Calculated properties

zinc-blende cadmium sulphide, substitutional Bi on the S site (BiS)
functional: DFT-HSE06
distance between Bi and its nearest neighbor S in the +5 charge state: 2.55 Å
Bi displacement from the ideal lattice site, charge state +5: 1.97 Å
distance between Bi and its nearest neighbor S in the +3 charge state: 2.63 Å
Bi displacement from the ideal lattice site, charge state +3: 1.45 Å
distance between Bi and its nearest neighbor Cd in the +1 charge state: 2.81 Å
Bi displacement from the ideal lattice site, charge state +1: 0.04 Å